Simulation summary

TiIn2Sn (Pmn21) was studied in r²SCAN, where its formation energy per atom equals -0.19 eV per atom.
Within r²SCAN, HfTi2Ge3F18 (P-1) is found to have a formation energy per atom of -3.16 eV per atom.
ordered Ga0.5Al1.5O3 (Cm) was studied in r²SCAN, where its formation energy per atom equals -2.99 eV per atom.
Within r²SCAN+rVV10, YBi2SbTe6 (P4/mmm) is found to have a formation energy per atom of -0.31 eV per atom.
BaTi2PdAs4 (Pbcm) was studied in r²SCAN, where its formation energy per atom equals -0.91 eV per atom.
Within r²SCAN+U, NiIr2O5 (C2/c) is found to have a formation energy per atom of -0.93 eV per atom.
TiGeMoS4 (P3m1) was studied in r²SCAN+rVV10, where its formation energy per atom equals -0.93 eV per atom.
Within r²SCAN+rVV10, RhC2O5 (P21/c) is found to have a formation energy per atom of -1.15 eV per atom.